Calculated properties

Q: What does PBEsol ΔSCF on r²SCAN+rVV10 geometries give for a C atom (in C9H24HfN3; bonded to 3 H and N; C-N 1.45 Å) of the adsorbed product of the step O-H* + Hf(NEtMe)4 → O-Hf(NEtMe)3* + HNEtMe on hydroxylated cubic bixbyite In<sub>2</sub>O<sub>3</sub>(111) (3.4 bridging OH/nm²) (0.56 nm⁻² coverage) (remark: not checked against measurements; the product may have lower forms)?
A: The core-level shift of C 1s, referenced to C bonded to 3 H and N in isolated Hf(NEtMe)4, mean of 4 such atoms is -1.15 eV.

Task: estimate the one-shot HSE06 on r²SCAN+rVV10 orbitals and geometries result for a slab model of the monoclinic ZrO<sub>2</sub> (-111) surface (P21/c, free-standing, 6 cation layers) (bare, doped with 1 N for O and 1 F for O per 44 Å² cell, dopants in the middle layers) (remark: not checked against measurements).
Answer: N solution energy with HF and NH<sub>3</sub> as sources and H<sub>2</sub>O as sink 1.539 eV per N

Q: What does rev-vdW-DF2 give for an ordered monolayer of the thiol C6H6S (R-SH → RS* + H*, R = phenyl, H* on a surface anion) on uncoated hexagonal La<sub>2</sub>O<sub>3</sub> (0001) (coverage 4.99 molecules nm⁻², 2 per surface cell) (remark: not checked against measurements; includes a rearrangement of the surface)?
A: The reaction energy per molecule relative to the uncoated surface and gas-phase molecules (negative = favorable) is -1.31 eV and the reaction energy per unit area relative to the uncoated surface and gas-phase molecules (negative = favorable) is -6.6 eV/nm².

Task: estimate the r²SCAN on HSE06 geometries result for Ca on Al's site next to interstitial H in wurtzite AlN in P63mc (charge -1, spin 1/2, about Cs symmetry, nucleus: Al with 4 N at 1.88 to 1.90 Å, 4.02 Å from the atom with the most spin) (remark: this charge is never the stable one; the isotropic part lacks core polarization).
Answer: isotropic hyperfine parameter a for ²⁷Al 25.5 MHz and ²⁷Al anisotropic hyperfine constant b (A∥ = a + 2b) 2.23 MHz

Q: What does RPBE//rev-vdW-DF2 give for SiCl<sub>4</sub>/NiSi<sub>2</sub>(111) (Si termination, CH<sub>3</sub> precoverage 3.5 nm⁻²) (surface cell area 1.15 nm²) (remark: the same calculation in rev-vdW-DF2 missed its lab check on clean surfaces)?
A: The adsorption energy (negative values indicate binding) is 0.17 eV and the adsorption energy relative to that on the clean surface (positive = destabilized) is -0.06 eV.

Q: What does ωB97M-V//ωB97X-D3(BJ) give for the gas-phase protolysis Ru(CH3)Cp(CO)2 + CH3OH → Ru(CH3O)(CH3)(CO)2 + CpH (remark: this method missed its lab check on transition metals' reaction enthalpies)?
A: The enthalpy of reaction at 298 K is 185.2 kJ mol⁻¹, the Δ<sub>r</sub>G(100 °C, 1 bar) is 175.1 kJ mol⁻¹, the Δ<sub>r</sub>G(200 °C, 1 bar) is 172.6 kJ mol⁻¹, the Δ<sub>r</sub>G(300 °C, 1 bar) is 170.1 kJ mol⁻¹ and the Δ<sub>r</sub>G(400 °C, 1 bar) is 167.7 kJ mol⁻¹.

Q: What does HSE06 on r²SCAN geometries give for a Zn atom (bonded to 4 O; to 5 O without the defect; 2.70 Å from the defect) at an O vacancy (charge +2; the missing O was bonded to 1 Ga and 3 Zn; nearest metals Ga at 2.2 Å, Zn at 2.7 Å, Zn at 2.8 Å, Zn at 2.8 Å and Zn at 3.1 Å) in amorphous oxide of Ga and Zn in the atomic ratio 1:1 (remark: such values missed their lab check; a learned potential made the glass; includes a lasting rearrangement of the glass)?
A: The ⁶⁷Zn quadrupolar coupling constant C_Q is -17.4 MHz.

Task: estimate the r²SCAN on HSE06 geometries result for a Ni<sub>Hf</sub> center in hafnon (HfSiO<sub>4</sub>) (charge 0, spin 1, about C1 symmetry, nucleus: O with 1 Si at 1.63 Å, 1 Hf at 2.06 Å and 1 Ni at 2.14 Å, 2.14 Å from the atom with the most spin) (remark: the sign means little, as η is near 1).
Answer: quadrupolar coupling constant χ of oxygen-17 3.23 MHz

Q: What does DFT (PBEsol) give for the band of the O-C stretch of CH3 bonded to O (the 2nd highest in wavenumber of 3 such; one mode per cell) at the reacting site before the step O-Hf(OMe)3* → O-HfH(OMe)2* + H2C=O (earlier: Hf(OMe)4 monomer binds at O-H and loses OMe as MeOH) on Q³ α-cristobalite SiO<sub>2</sub>(101) surface (4.9 SiOH nm⁻²) (cell area 1.6 nm²) (remark: not checked against measurements)?
A: The out-of-plane IR intensity per cell is 8.7 km/mol.

Q: What does DFT (PBEsol) give for polar orthorhombic (Pca21) Hf0.5Zr0.5O2 with Ge on 3.12% of the cation sites and Ti on 3.12% of the cation sites (stress-free, one quasi-random Hf15Zr15GeTiO64 cell, uniform polarization reversal with oxygen crossing the cation planes, through Pbcm) (remark: the same calculation in r2SCAN+rVV10 missed its lab check; real films switch at far lower fields)?
A: The ideal coercive field from the steepest point of the switching energy profile, forward is 16.0 MV/cm and the intrinsic coercive field for backward switching, from the steepest slope of the energy path is 15.6 MV/cm.

Q: What does PBEsol ΔSCF on r²SCAN+rVV10 geometries give for a surface O atom (bonded to H and 2 Zn; accepting an H bond from O; 0.2 Å above the adsorbate-free surface's top heavy atom) beside the adsorbed product of the step O-H* + InEt3 → O-InEt2* + C2H6 on (0001) face of wurtzite-structure ZnO after hydroxylation, carrying 5.6 OH bridges per nm² (0.92 nm⁻² coverage) (remark: its lab check passed, but had no case like this; the slab has an unscreened polarization field; the slab's own field lowers the top's lines by roughly 0.2 eV against the substrate's; the product may have lower forms)?
A: The BE(O 1s) relative to E<sub>vac</sub> of the surface prior to adsorption (single-line experimental calibration) is 534.52 eV and the E<sub>B</sub>(O 1s) − E<sub>B</sub>(substrate O 1s) is 1.00 eV.

Task: estimate the HSE06 on r²SCAN geometries result for an O atom (bonded to 3 In and 1 Ga at 2.10 to 2.22 Å) in amorphous In-Ga oxide (In:Ga = 2:1) (defect-free, quenched sample 5) (remark: such values missed their lab check; a learned potential made the glass).
Answer: ¹⁷O C_Q -2.32 MHz

Task: estimate the DD-PBE0 on HSE06 geometries result for Rh on Si's site in 3C-SiC in F-43m (3C polytype, charge -1, spin 1, about Cs symmetry, nucleus: C with 4 Si at 1.88 to 1.90 Å, 4.76 Å from the atom with the most spin, mean of 4 alike, the lower in isotropic coupling's size of 2 such) (remark: the ground state is unsure).
Answer: A<sub>iso</sub>(¹³C) 6.54 MHz, dipolar part of the ¹³C hyperfine interaction, (A∥ − A<sub>iso</sub>)/2 0.36 MHz and ∫(ρ↑ − ρ↓) dV over the atom's Voronoi cell 0.008 electrons

Task: estimate the G0W0@ωB97X-D3(BJ)//ωB97X-D3(BJ) result for gaseous LuI3 (name: lutetium triiodide) (remark: not checked against measurements).
Answer: BE of occupied level 7 (levels counted from the highest, degeneracies grouped) 37.4 eV

Q: What does r²SCAN-D4/SMD//B3LYP-D4 with no outer waters and a literature proton hydration energy give for the acid dissociation [Cr(C<sub>2</sub>H<sub>3</sub>O<sub>2</sub>)(H<sub>2</sub>O)<sub>5</sub>]²⁺ ⇌ [Cr(C<sub>2</sub>H<sub>3</sub>O<sub>2</sub>)(OH)(H<sub>2</sub>O)<sub>4</sub>]⁺ + H⁺ in water (ligand, in any protonation state: acetate) (remark: the same calculation in ωB97M-V/SMD missed its lab check; the method's mean absolute error on like measurements is 4.0 log units)?
A: The pKa (25 °C) is -1.3.

Task: estimate the HSE06 on r²SCAN+rVV10 geometries result for a 5-layer stack of H-MoTe2 in AbA BcB CaC AbA CaC stacking (registry given bottom first, anions in caps) (remark: not checked against measurements).
Answer: calculated band gap 1.3 eV